DFT results

1. hexagonal GaNiTi in P63/mmc: r²SCAN formation energy -0.55 eV per atom
2. CuAu2Te4 in C2/m: r²SCAN volume 24.4 Å³ per atom
3. orthorhombic AuGaZnZr in Pmmm: r²SCAN absorption of a small sphere in water (400 to 700 nm) 15 μm²/μm³, absorption of a small sphere in water (700 to 1350 nm) 7.0 μm²/μm³
4. monoclinic CeK3La2S6 in C2/m: r2SCAN+rVV10 shifted to the HSE06 gap refractive index at 589 nm (perpendicular to the ab plane) 1.97, refractive index at 589 nm (along a) 2.08, refractive index at 589 nm (along b) 2.08
5. orthorhombic CoCuNi2 in Pmmm: r²SCAN interband ε2 (0.5 eV) 53, interband ε2 (0.75 eV) 49, interband ε2 (1 eV) 42, interband ε2 (1.25 eV) 38, interband ε2 (1.5 eV) 31, interband ε2 (2 eV) 19
6. orthorhombic Pt5Sc3 in Cmmm: r²SCAN volume 16.7 Å³ per atom
7. monoclinic FeNbO4 in P2/c: GW (G₀W₀@r2SCAN) calculated band gap 2.96 eV; vs expt.: optical gap = 2.04 eV (monoclinic, powder, diffuse reflectance)
8. Nb12Ga3Sn in Pmmm: r²SCAN electrons per atom (filled shells, Nb 4d) 4.3, band centre from the Fermi level (filled shells, Nb 4d) -1.87 eV, electrons per atom (filled shells, Ga 4s) 1.0, band centre from the Fermi level (filled shells, Ga 4s) -7.04 eV, electrons per atom (filled shells, Ga 4p) 2.3, band centre from the Fermi level (filled shells, Ga 4p) -2.65 eV
9. tetragonal Cl5I2K3Mn2 in I4/mmm: r2SCAN+U+rVV10 distance to the next valence band of its spin 0.00 eV
10. hexagonal Au3Y2Zn6 in P-62m: r²SCAN field gradient Vzz (Y) -2.80 ×10²¹ V/m², field gradient's asymmetry (Y) 0.00
11. monoclinic Ga2Sr3 in C2/c: r²SCAN states at the Fermi level 0.65 per eV per atom
12. tetragonal O5PuTl4 in I4/m: HSE06 calculated band gap 1.75 eV
13. monoclinic PaTe6Tl3V2 in C2/m: r2SCAN+rVV10 sizes of spin moments (with spin-orbit coupling, Pa) 0.38 μB, sizes of spin moments (with spin-orbit coupling, V) 2.56 μB, net spin moment (with spin-orbit coupling) 5.97 μB per formula unit
14. tetragonal AlCu2Zn in P4/mmm: r²SCAN states at the Fermi level per eV per atom of its element (Cu 3d) 0.048, states at the Fermi level per eV per atom of its element (Zn 3d) 0.006, states at the Fermi level per eV per atom of its element (Al 3p) 0.25
15. tetragonal Ni2Zn3 in P4/mmm: r²SCAN electrons per atom (filled shells, Ni 3d) 9.1, band centre from the Fermi level (filled shells, Ni 3d) -1.82 eV, electrons per atom (filled shells, Zn 3d) 10, band centre from the Fermi level (filled shells, Zn 3d) -7.62 eV
16. tetragonal As2Ni7Zn in I4/mmm: r²SCAN permittivity at 633 nm (ε1) -8.9, permittivity at 633 nm (ε2) 19